Computed values

fluorinated (111) surface of cubic bixbyite Y₂O₃ with 3.1 bridging F atoms per nm², Mo atom (in ClMoO2; bonded to 2 O and Cl, and to O of the surface) of reacted MoO2Cl2 (split into ClMoO2 (on O and Y) and Cl (on Y)), surface coverage 0.52 nm⁻² by r²SCAN ΔSCF on r²SCAN+rVV10 geometries (remark: not checked against measurements; other products may be lower; less sure for a transition metal in a compound) -> initial-state Mo 3d5/2 binding-energy shift vs. Mo bound to 2 O and 2 Cl in MoO₂Cl₂(g) -0.65 eV